Calculated properties

Task: estimate the r2SCAN + transition-state theory result for interstitial H in amorphous Sn-Zn-O with an Sn/Zn atomic ratio of 1/2 (154-atom model no. 3) (remark: a learned potential made the glass; the activation energy is too high, to judge by measurements on In-Ga-Zn oxides).
Answer: activation energy of the defect's diffusivity at charge +1, 100 to 400 °C 1.09 eV and common logarithm of the pre-exponential diffusion constant D₀ in cm² s⁻¹, charge state +1, 100 to 400 °C -1.5

Q: What does r2SCAN-D4/SMD//B3LYP-D4 give for the aqueous cleavage of the Si-O bond of Si(CH₂SiH₃)(OH)₂-OSiH₃ (a cluster model of a low-k film or a silane's monolayer) by water (helped by H₃PO₄) (3 additional explicit water molecules, 1 M etchant, associative mechanism) (remark: this method missed its lab check)?
A: The Gibbs free energy of the reactant complex relative to the separated reactants at 25 °C is 9.4 kJ mol⁻¹, the ΔG(INT) vs. separated reactants (adduct, 25 °C) is 90.8 kJ mol⁻¹ and the product-complex free energy at 25 °C, referenced to the free reactants is 17.8 kJ mol⁻¹.

Task: estimate the TASK on r2SCAN geometries result for the 4H polytype of SiC (P6₃mc) with oxygen substituted for 6.25% of its carbon atoms (3.0×10²¹ dopants per cm³) (neutral dopants in a periodic supercell, hexagonal site with 4 Si neighbours, lattice fixed at the undoped host's r2SCAN values, site symmetry m, without spin-orbit coupling) (remark: not checked against measurements; the structure may be peculiar to so small a cell; another form is close in energy, and other methods may prefer it; the conduction band edge is ill-defined).
Answer: doping-induced shift of the lowest level of the split conduction band edge -2.801 eV, unfolded spectral weight of the lowest component of the split conduction band minimum 9 %, doping-induced shift of the second-lowest level of the split conduction band edge -0.164 eV, CB-edge spectral weight in the 2nd-lowest split level 19 %, shift ΔE of the third-lowest CBM-derived level upon doping 0.134 eV and spectral weight of the third-lowest level into which the conduction band edge splits 47 %

Q: What does optB88-vdW//rev-vdW-DF2 give for the reaction Rh(acac)(cod)* → Rh(cyclo[CH2CH2CHCHCH2CHCHCH])(acac)* + H* on Rh(211) precovered with 7.3 CO per nm² (1.78 nm² cell, acac: acetylacetonate, cod: 1,5-cyclooctadiene) (remark: the same calculation in rev-vdW-DF2 missed its lab check on clean surfaces' barriers; any barrier to entering the layer is left out)?
A: The ETS relative to the gas-phase reactant is -0.53 eV.

Q: What does LAK on r2SCAN geometries give for 3C-SiC (F-43m) containing 3.0×10²¹ cm⁻³ of substitutional Zn_C (6.25% of the C sublattice) (periodic neutral impurities, r2SCAN lattice of the undoped host, spin-orbit coupling neglected) (remark: not checked against measurements; the valence band edge is ill-defined)?
A: The calculated mean position of the lowest impurity band in the minority spin channel within the gap above E_VBM is 1.75 eV, the calculated lower edge of the lowest minority-spin in-gap impurity band relative to the VBM is 1.57 eV, the calculated top of the lowest impurity band in the minority-spin channel in the band gap, measured from the valence band maximum is 2.19 eV, the fractional occupancy of the lowest in-gap impurity band in the minority spin channel is 84 %, the zinc share of the lowest minority-spin impurity-derived band in the band gap is 28 % and the share of the lowest minority-spin intragap impurity band carried by the host atoms adjacent to the Zn dopant is 32 %.

Q: What does DFT (PBEsol) give for the band of the scissor of NH2 bonded to Hf and Si (mixed with the scissor of NH2 bonded to Hf; 3 modes per cell) at the reacting site after the step N-HfCl2(NH2)* + NH3 → N-HfCl(NH2)2* + HCl (earlier: HfCl4 binds at N-H and loses Cl as HCl, then NH3 replaces the grafted group's Cl with NH2, releasing HCl) on β-Si3N4(0001) with 6.0 NH2 and 6.0 NH per nm² (1.5 nm² cell) (remark: such values missed their lab check in r2SCAN+rVV10; the product may have lower forms)?
A: The intensity-weighted band center in the harmonic approximation is 1499 cm-1.

Q: What does r2SCAN meta-GGA give for a Si-site vacancy in MoSi₂ (I4/mmm, #139) (remark: not checked against measurements)?
A: The migration volume in the basal plane is 1.6 Å³, the in-plane attempt frequency ν* (Vineyard), basal plane is 8.6 THz and the unstable-mode frequency (magnitude) at the saddle point for a jump in the ab plane is 3.3 THz.

Q: What does DFT (PBEsol) give for the B step (close-packed, with a triangular microfacet) on the (111) surface of Ni (Fm-3m) (unreconstructed, one layer high, from the vicinal (775) surface with terraces 13.4 Å wide) (remark: such dipoles came out smaller than the few measured ones)?
A: The step dipole moment per repeat unit (positive when it reduces the work function) is 0.168 D.

Q: What does PBEsol on r2SCAN geometries give for Sn on N's site in NbN (P-6m2) (rich limits set by the pure elements or spontaneous vacancies, ignoring other compounds) (remark: not checked against measurements)?
A: The dissolution energy of Sn from bulk Sn (Nb-rich) is 8.49 eV and the dissolution energy of Sn from bulk Sn (N-rich) is 11.16 eV.

Q: What does RPBE give for the In–vacancy pair (In_Au–V_Au) in fcc Au (in the most stable geometry along its diffusion pathway) (remark: a rival form or path lies close; the same calculation in PBEsol missed its lab check)?
A: The relaxation volume is -3.4 Å³.

Task: estimate the optB88-vdW//rev-vdW-DF2 result for Co(CO)₃(NO)* dissociation to Co(CO)₂(NO)* and CO* on Co–Si-terminated CoSi(100) with an adlayer of 20.5 Co atoms nm⁻² (lateral cell area: 1.17 nm²) (remark: the same calculation in rev-vdW-DF2 missed its lab check on clean surfaces' barriers; an adsorbed state may be short-lived; it may split as it lands).
Answer: ETS − EIS, with the adsorbed reactant as initial state 0.08 eV

Q: What does HSE06 hybrid DFT give for a F–Mg defect pair (F_O–Mg_Al) in theta-Al₂O₃ (charge -1, spin 1/2, on the O site with 3 Al at a mean 1.83 Å and the Al site with 6 O at a mean 1.93 Å, about C1 symmetry, nucleus: O with 3 Al at 1.77 to 1.80 Å, 1.77 Å from the atom with the most spin) (remark: this charge is never the stable one)?
A: The oxygen-17 hyperfine interaction tensor eigenvalue closest to zero is -149 MHz, the intermediate-magnitude principal value of the ¹⁷O hyperfine tensor is -151 MHz, the principal component of A(¹⁷O) with the largest absolute value is -185 MHz and the core spin-polarisation contribution to A_iso(¹⁷O) is 6.51 MHz.

Task: estimate the PBEsol on rescaled r2SCAN geometries result for a free-standing wire, 0.66 nm across and running along [21̄1̄0], of Ni₂Al₃ (P3̄m1, #164) (wire stoichiometry Al₆Ni₄, 10 atoms in the 1D unit cell) (remark: not checked against measurements).
Answer: E − E_bulk per atom at 0 K 1.135 eV/atom and effective surface energy γ_eff at 0 K (excess energy per nominal area) 2.21 J/m2

Task: estimate the r2SCAN+rVV10 result for an N atom (in a molecule with no bond to the surface; bonded to H and 2 C; accepting an H bond from O) of intact adsorbed HNEtMe on SiO₂ (amorphous, 4.1 surface OH per nm²) (surface coverage 0.69 nm⁻²) (remark: one small patch, and a learned potential made the glass; the surface is metastable, as it has a lower form; at best metastable, as a reacted form is lower).
Answer: length of the N–H bond 1.02 angstrom, length of the N–C bond 1.47 angstrom, accepted H-bond length (H···acceptor, O donor) 1.48 angstrom and height relative to the topmost heavy atom of the surface before adsorption -0.6 angstrom

Task: estimate the HSE06-D3(BJ)//r2SCAN+rVV10 result for the reaction Ti(OiPr)* + iPrOH(g) → Ti(OiPr)2* + H* (on O) at a top Ti atom (originally bonded to 5 O) on (110)-oriented rutile TiO₂ with a bare surface (A = 1.15 nm² per surface cell) (remark: not checked against measurements; a state may be metastable; sensitive to the slab's thickness).
Answer: ΔE_uptake of the ligand -0.04 eV

Task: estimate the harmonic transition-state theory on rev-vdW-DF2 result for the reaction Hf(NH2)(Cp)* → Hf(NH2)* + (Cp)* on Hf/N-terminated HfN(100) (remark: this method missed its lab check on barriers; the saddle has no imaginary mode on a rigid slab; close to its periodic image, so may depend on the cell's size; DFT didn't follow the whole path).
Answer: log10(k1/s⁻¹), forward step, T = 200 °C -6.0, log10(k1/s⁻¹), forward step, T = 300 °C -2.7, log10(k1/s⁻¹), forward step, T = 400 °C -0.3 and log10 of the reverse rate coefficient in s⁻¹ per surface site at 300 °C, for unit coverages of the reacting species 7.6

Task: estimate the DD-PBE0 on HSE06 geometries result for Cu on B's site in BN (F-43m) (charge 0, spin 1, about C2v symmetry, nucleus: B with 4 N at 1.53 to 1.57 Å, 2.65 Å from the atom with the most spin, mean of 4 alike).
Answer: a_iso(¹¹B) -5.57 MHz, A_dip(¹¹B) (A∥ = A_iso + 2A_dip) 0.98 MHz, CQ(¹¹B) -0.21 MHz and N↑ − N↓ in the atom's Voronoi cell -0.003 electrons

Q: What does optB88-vdW//rev-vdW-DF2 give for HCOO coadsorbed with acac on Ir(211) (acac preadsorbed at 1.6 nm⁻²) (1.82 nm² cell, acac: acetylacetonate) (remark: the same calculation in rev-vdW-DF2 missed its lab check on clean surfaces; the layer rearranges into a lower form than its reference; the search may have missed a lower arrangement of the layer; the clean surface's cell may differ in width)?
A: The ΔE_ads relative to the clean surface (positive = weaker adsorption) is 0.01 eV.

Task: estimate the rev-vdW-DF2 result for the reaction cyclo[C(CH3)(NCH3)N(CH3)SiH]* → SiHC(CH3)(NCH3)2* on Ni/Si-terminated NiSi(010) (axes b < a < c) (remark: this method missed its lab check).
Answer: ETS − EIS, with the adsorbed reactant as initial state 0.25 eV

Task: estimate the HSE06 on r2SCAN geometries result for an O atom (bonded to 2 In and 1 Zn; 2.90 Å from the defect) at an O vacancy with one H 2.4 Å away (charge -1; as H on metal; the missing O was bonded to 2 In and 2 Zn; the metals nearest to the vacant site are In at 1.8 Å, Zn at 2.2 Å, In at 2.4 Å, Zn at 2.4 Å and Zn at 3.5 Å) in amorphous ternary oxide containing indium and zinc in a mole ratio of 1 to 2 (remark: such values missed their lab check; a learned potential made the glass; it may ionize in a larger cell; metals trap two of the electrons, and in HSE06 such forms are almost never as stable as charge +1).
Answer: C_Q (e²qQ/h) of ¹⁷O 6.62 MHz

Q: What does binary-encounter-Bethe (BEB) theory on G0W0 levels//ωB97X-D3(BJ) give for gaseous SnCl(OEt) (name: chloro(ethoxo)tin) (remark: not checked against measurements)?
A: The electron energy at the ionization cross section maximum is 70 eV.

Task: estimate the HSE06 hybrid DFT result for Cr atom adsorbed on the surface of a freestanding 1T-HfS₂ monolayer (remark: such values missed their lab check).
Answer: (0/-) thermodynamic transition level above the valence band edge 2.22 eV, (0/-) thermodynamic transition level below the conduction band edge -0.04 eV and vacuum-referenced (0/-1) charge transition level -4.84 eV

Q: What does r2SCAN-D4/SMD//B3LYP-D4 give for the aqueous oxidation of the Si-Si bond of Si(SiH3)(OH)2-SiH3 (a cluster model of silicon) by H2O2 (4 further explicit waters, etchant at 1 mol/L, multistep oxidation) (remark: this method missed its lab check)?
A: The maximum Gibbs energy rise from the reactants or any minimum to a later transition state at 25 °C is 58.9 kJ mol⁻¹ and the log10(k_Eyring/s⁻¹) per bond at 25 °C with 1 mol/L etchant is 2.5.

Task: estimate the PBEsol + SOC + Landauer transport result for Si solute at the bcc W Σ7 (321)[1̄11] STGB (substitutional (W replaced), solute loading 2.66 atoms per nm²) (remark: the same calculation in r2SCAN missed its lab check on pure metals' clean boundaries; may not be converged).
Answer: ΔγGB (specific resistance change from the clean GB) 0.44 fΩ m², ASR (area-specific resistance) 1.72 fΩ m², mean electron reflection probability 57.2 % and Landauer conductance per unit area 0.3319 ×10¹⁵ S/m²

Q: What does PBEsol on HSE06 geometries give for Cr on Si's site in Si2N2O (Cmc21) (charge -1, spin 3/2, about C1 symmetry, nucleus: Cr with 1 O at 1.84 Å and 3 N at 1.91 to 1.92 Å, part of the defect and with the most spin)?
A: The N↑ − N↓ in the atom's Voronoi cell is 2.650 electrons.

Task: estimate the r2SCAN meta-GGA result for O_i in a-In-Ga-Zn-O (In:Ga:Zn = 1:3:2) (at a site where it rests at charge 0 as a peroxide ion, with O bonded to Ga at 1.94 Å, Ga at 2.12 Å, and O bonded to Zn at 2.02 Å, Ga at 2.16 Å, Zn at 2.19 Å, Fermi level at the conduction band minimum, against ½O2) (remark: a learned potential made the glass; not checked against measurements, and a related check on crystals missed; a single hole may be bound too weakly; one site in one model; a lower form of another sort isn't counted).
Answer: defect formation energy, q = -1 -0.79 eV

Task: estimate the DFT (PBEsol) result for cluster of 3 Nb atoms on Mo(110) (lowest-energy isomer identified, without surface reaction) (remark: the same calculation in r2SCAN+rVV10 missed its lab check; the program warned about an electronic state).
Answer: mean adsorption energy per atom relative to free atoms (positive = exothermic) 7.30 eV

Task: estimate the r2SCAN meta-GGA result for an interstitial Ni atom in ordered In₀.₅Al₀.₅P (P4̄m2, #115).
Answer: Bader charge of the Ni atom in charge state +2 0.42 e, Bader charge of the Ni atom in charge state +1 0.11 e and Bader charge of the Ni atom in charge state 0 -0.16 e

Q: What does optB88-vdW//rev-vdW-DF2 give for the overall reaction 6 Al(CH₃)₃(g) + 1 ZrI₄(g) ⟶ ZrAl₂(s) + 4 Al(CH₃)₂I(g) + 10 CH₃(g) (remark: this method missed its lab check, putting depositions too far uphill)?
A: The electronic energy of reaction is 17.19 eV, the Gibbs reaction energy at 200 °C, all gases at 1 bar each is 11.89 eV, the Gibbs reaction energy at 300 °C, all gases at 1 bar each is 10.95 eV and the Gibbs reaction energy at 400 °C, all gases at 1 bar each is 10.03 eV.

Task: estimate the rev-vdW-DF2 on r2SCAN+rVV10 geometries result for one Y atom on an unsupported 1H-MoS₂ monolayer in which a single Mo is replaced with Nb (remark: the same calculation in r2SCAN+rVV10 missed its lab check).
Answer: E_ads at the most favorable site, referenced to the isolated atom, positive for binding 4.13 eV, penetration transition-state energy vs. free atom 1.49 eV, energy relative to an adatom on the pristine sheet at its deepest site -1.60 eV and energy relative to an adatom on the pristine sheet at the transition state for passing through 4.02 eV

Q: What does ωB97X-D3(BJ) give for the reactant complex of the gas-phase abstraction Cu(Me-amd) + Cl → Cu(CH3NC(CH2)NCH3) + HCl (doublet; Me-amd: N,N'-dimethylacetamidinate)?
A: The ΔS(298 K, 1 bar) relative to separated reactants is -114.0 J/(mol K), the Cu···Cl separation in the additional bonding contact between the reactants is 2.12 angstrom, the Mayer bond index of the additional Cu–Cl bond joining the two reactants is 1.02, the net Hirshfeld charge on the first reactant moiety is 0.43 e and the spin density summed over the first reactant's atoms is 0.92.

Q: What does r2SCAN meta-GGA give for a metal with a share of the trapped electrons at an O vacancy holding one H (charge -1; with two electrons trapped on metals) in InGaZnO₄ (amorphous, quench rate = 270 K/ps) (remark: such values missed their lab check, which had only other elements; a learned potential made the glass; most sites may ionize in a larger cell; some sites aren't minima in HSE06; most sites include a lasting rearrangement of the glass; most sites are probably less stable than at charge +1)?
A: The unsigned ¹¹⁵In QCC (C_Q), avg. of 28 In sites is 309 MHz, the ¹¹⁵In nuclear quadrupole coupling constant C_Q (absolute value, minimum over 28 indium sites) is 99 MHz, the ¹¹⁵In nuclear quadrupole coupling constant C_Q (absolute value, maximum over 28 indium sites) is 566 MHz, the standard deviation (1σ) of the magnitude of the ¹¹⁵In quadrupolar coupling constant C_Q over 28 In sites is 109 MHz, the 10-site mean of the magnitude of C_Q = eQV_zz/h for In-115 bound to 3 O is 338 MHz and the 9-site mean of the magnitude of C_Q = eQV_zz/h for In-115 bound to 4 O is 263 MHz.